Computed values

At the PBEsol+DMFT level, FeB-type MnB (Pnma) (+1% biaxial strain in the (100) plane) shows a largest local d moment surviving at long times in the paramagnet of 1.291 Bohr magnetons, a largest instantaneous d-electron local moment of 2.261 Bohr magnetons and a quasiparticle mass enhancement of 3.132.

At the PBEsol+DMFT level, Y3Ru2Au (P4/mmm) (+1.5% uniaxial strain along [100]) shows a largest local d moment surviving at long times in the paramagnet of 0.080 Bohr magnetons, a largest instantaneous d-electron local moment of 1.452 Bohr magnetons and a quasiparticle mass enhancement of 1.080.

At the PBEsol+DMFT level, Ta3Mo3Pt2 (R32) shows a largest local d moment surviving at long times in the paramagnet of 0.163 Bohr magnetons, a largest instantaneous d-electron local moment of 1.762 Bohr magnetons and a quasiparticle mass enhancement of 1.082.

At the PBEsol+DMFT level, Zn₃MoN₄ (Pmn2₁, #31) (-3% (001) biaxial strain) shows a largest local d moment surviving at long times in the paramagnet of 0.039 Bohr magnetons and a largest instantaneous d-electron local moment of 1.652 Bohr magnetons.

At the PBEsol+DMFT level, Zr₃TaNi₂ (Fmm2, #42) shows a largest local d moment surviving at long times in the paramagnet of 0.036 Bohr magnetons, a largest instantaneous d-electron local moment of 1.048 Bohr magnetons and a quasiparticle mass enhancement of 1.044.

At the PBEsol+DMFT level, gamma′-Ni3Al (Pm-3m) (+2% uniaxial strain along [001]) shows a largest local d moment surviving at long times in the paramagnet of 0.155 Bohr magnetons, a largest instantaneous d-electron local moment of 1.002 Bohr magnetons and a quasiparticle mass enhancement of 1.664.

At the PBEsol+DMFT level, CdI2-type vanadium diiodide (+1.5% uniaxial deformation along [11̄00]) shows a largest local d moment surviving at long times in the paramagnet of 3.024 Bohr magnetons and a largest instantaneous d-electron local moment of 3.114 Bohr magnetons.

At the PBEsol+DMFT level, TiTaGe (I4/mmm, #139) shows a largest local d moment surviving at long times in the paramagnet of 0.120 Bohr magnetons, a largest instantaneous d-electron local moment of 1.626 Bohr magnetons and a quasiparticle mass enhancement of 1.111.

At the PBEsol+DMFT level, Zr3MoAu2 (P4/mmm) (on the lattice of Zr3MoRh2) shows a largest local d moment surviving at long times in the paramagnet of 0.075 Bohr magnetons, a largest instantaneous d-electron local moment of 1.702 Bohr magnetons and a quasiparticle mass enhancement of 1.026.

At the PBEsol+DMFT level, MnPdNi2 (C2/m) shows a largest local d moment surviving at long times in the paramagnet of 3.741 Bohr magnetons and a largest instantaneous d-electron local moment of 3.862 Bohr magnetons.

At the PBEsol+DMFT level, FeCo2AlC (P4/mmm) (-2% biaxial strain in the (100) plane) shows a largest local d moment surviving at long times in the paramagnet of 0.551 Bohr magnetons, a largest instantaneous d-electron local moment of 1.786 Bohr magnetons and a quasiparticle mass enhancement of 1.787.

At the PBEsol+DMFT level, CaMn₂P₂ (P3̄m1, #164) shows a largest local d moment surviving at long times in the paramagnet of 2.935 Bohr magnetons and a largest instantaneous d-electron local moment of 3.249 Bohr magnetons.

At the PBEsol+DMFT level, CrCuTe₄ (P2/m, #10) ((100) plane strained biaxially by +3%, remaining dimensions unchanged) shows a largest local d moment surviving at long times in the paramagnet of 3.492 Bohr magnetons and a largest instantaneous d-electron local moment of 3.692 Bohr magnetons.

At the PBEsol+DMFT level, CaMn₂NAs (Cmcm, #63) shows a largest local d moment surviving at long times in the paramagnet of 2.236 Bohr magnetons and a largest instantaneous d-electron local moment of 2.869 Bohr magnetons.

At the PBEsol+DMFT level, YTi₅Al₄ (P4/mmm, #123) shows a largest local d moment surviving at long times in the paramagnet of 0.363 Bohr magnetons, a largest instantaneous d-electron local moment of 1.701 Bohr magnetons and a quasiparticle mass enhancement of 1.302.

According to PBEsol+DMFT, CoPSe (P213) has a largest local d moment surviving at long times in the paramagnet of 0.000 Bohr magnetons and a largest instantaneous d-electron local moment of 1.324 Bohr magnetons.